Simulation summary

crystal; symmetry; case; method; remark; result
In7GaAs6Sb2; Pm, #6; neutral antimony vacancy defect (VSb) (next to 4 In), 32-atom supercell, referenced to the pure elements; r2SCAN; -; energy of formation 2.38 eV
Mg2Cd3SeTe4; R3m; (11-20) surface, 6.8 Å film; HSE06; -; computed minimum direct energy gap 2.526 eV
Ba2SrB2O6; C2/m, #12; (100) slab, slab thickness = 8.5 Å; WC; doubtful: it includes the strain energy of another functional's geometry; E_surf 0.77 J/m2
In4P2AsSb; P-4m2, #115; neutral phosphorus-on-antimony antisite (PSb), 32-site supercell; optB88-vdW; -; computed energy of the lowest unoccupied state relative to the highest occupied state 0.000 eV
monoclinic iron(III) arsenate; -; -; HISS; not the ground state; total magnetic moment per atom 0.83 μB per atom
CaYCu2Ga4; Amm2, #38; (110) slab, slab thickness = 5.3 Å; PBEsol; -; E_vac − E_F 3.93 eV
BaPt3Ni2; P6/mmm; neutral Ba vacancy, 36-atom cell, from the pure elements; optB88-vdW; doubtful: it includes the strain energy of another functional's geometry; energy of formation 5.09 eV
ordered Cs1.5K0.5In3; I-4m2, #119; -; r2SCAN; -; computed electronic band gap 0.25 eV
SrMg4AgZn2; R-3m, #166; neutral magnesium interstitial (Mg_{i}), 32-atom supercell, referenced to the pure elements; PBEsol; -; energy of formation 0.50 eV
ordered W0.25Mo0.75C; Pmn21, #31; (100) slab, slab thickness = 5.8 Å; HSE06; -; density of states within about 0.2 eV of the Fermi energy 0.411 states/eV per atom
dimagnesium titanate; P4122, #91; bismuth substitutional on titanium (BiTi), on 1 of 4 sublattice sites; LDA; doubtful; "net spin magnetic moment per cell 0.044 Bohr magnetons; largest local spin magnetic moment μ_spin 0.007 Bohr magnetons"
Ti5ReMo2; Pmm2, #25; -; HSE06; -; "density of states within about 0.4 eV of the Fermi energy 0.903 states/eV per atom; mixing energy relative to Ti5Mo3 and Ti5Re3 in the Pmm2 structure 2.017 meV/atom"